Computed values

Fe1 Ti2 in Cmcm by HSE => calculated band gap 0.00 eV
Al1 Cu1 Mg1 in P-62m by PET-OMat-S (machine-learned potential) => shear modulus (Hill average) 31.29 GPa, Young's modulus (Hill average) 82.54 GPa, elastic constant C11 113.1 GPa, elastic constant C12 60.01 GPa, elastic constant C13 56.92 GPa, elastic constant C33 110.7 GPa
Pt2 Se4 Te2 Ti1 in P-3m1 by HSE06+D3(BJ) => calculated band gap 0.00 eV
silver fluoride in I4/mmm by DFT-LDA => density of states within about 0.2 eV of the Fermi level 0.328 states/eV per atom, mean Fermi velocity 2.475 10⁵ m/s
Hf1 Si1 Ta1 in Ima2 by HSE (remark: doubtful: it includes the strain energy of another functional's geometry) => formation energy -0.72 eV/atom
ordered SrBr₀.₂₅Cl₁.₇₅ in P-43m by PET-OMAD-S (machine-learned potential) => shear modulus (Hill average) 13.60 GPa, Young's modulus (Hill average) 36.34 GPa, highest zone-centre vibration of the computed cell 195.2 cm⁻¹, energy of mixing from SrCl2 and SrBr2 in the Fm-3m structure 6.392 meV/atom, Poisson's ratio (Hill average) 0.336, longitudinal speed of sound in a polycrystal 4.059 km/s
Au1 Cu4 Hf1 in F-43m, at 2 GPa by HSE => density of states within about 0.2 eV of the Fermi level 0.386 states/eV per atom
Nb3Mo2Co in P4/mmm by PET-OMat-S (machine-learned potential) => elastic constant C44 42.49 GPa, Poisson's ratio (Hill average) 0.365, longitudinal speed of sound in a polycrystal 5.549 km/s, transverse speed of sound in a polycrystal 2.558 km/s, elastic Debye temperature 339.0 K
Cd1 Cu1 K1 S2 in Cmme by DFT-LDA => formation energy -0.77 eV/atom
MgLa2SiO6 in C2/m by MS1 => volume 11.1 Å³/atom
CsLiMgO2 in C2/m by AM05 => volume 15.4 Å³/atom
ordered CdS₀.₅Se₀.₅ in P-4m2 by r²SCAN => volume 27.1 Å³/atom
Hf1 In2 Y2 in Immm by LDA (VWN) => density of states within about 0.2 eV of the Fermi level 1.121 states/eV per atom
Ge1 Si5 in C2/m by revTPSS => calculated smallest direct gap 0.600 eV
Be3HgS3Se in P3m1 by BLYP+U => elastic constant C13 32.74 GPa, elastic constant C33 171.5 GPa, elastic constant C44 35.31 GPa, Poisson's ratio (Hill average) 0.249, longitudinal speed of sound in a polycrystal 5.127 km/s, transverse speed of sound in a polycrystal 2.964 km/s
Fe1 Mn1 Ni4 Pt4 in P2/m by r²SCAN+rVV10 (remark: not the ground state) => volume 13.1 Å³/atom
Bi1 La1 Te1 Y1 in Cm by SOGGA => volume 31.1 Å³/atom
distrontium germanide in Fm-3m by GGA-PBEsol => Poisson's ratio (Hill average) 0.251, longitudinal speed of sound in a polycrystal 3.743 km/s, transverse speed of sound in a polycrystal 2.158 km/s, elastic Debye temperature 215.7 K
Li2Pb2Se3 in C2/m by PET-OMAD-S (machine-learned potential) => shear modulus (Hill average) 13.81 GPa, Young's modulus (Hill average) 34.18 GPa, highest zone-centre vibration of the computed cell 364.2 cm⁻¹, Poisson's ratio (Hill average) 0.238, longitudinal speed of sound in a polycrystal 2.496 km/s, transverse speed of sound in a polycrystal 1.464 km/s
IrPd in P-6m2 by PET-OMat-S (machine-learned potential) => shear modulus (Hill average) 77.92 GPa, Young's modulus (Hill average) 210.8 GPa, elastic constant C11 407.7 GPa, elastic constant C12 194.8 GPa, elastic constant C13 157.9 GPa, elastic constant C33 333.6 GPa
GdGaO3 in R-3c by GGA-PBEsol => largest spin moment on one atom 6.858 μB
HgSiPH in P3m1 by r²SCAN+rVV10 => volume 20.7 Å³/atom
N2 P1 Se1 Ti4 in P-6m2 by DFT-LDA (remark: doubtful: it includes the strain energy of another functional's geometry) => formation energy -1.71 eV/atom
F6 Fe1 In1 in P-1, -0.5% uniaxial strain along [11-20] by r²SCAN => net magnetic moment 0.00 μB/atom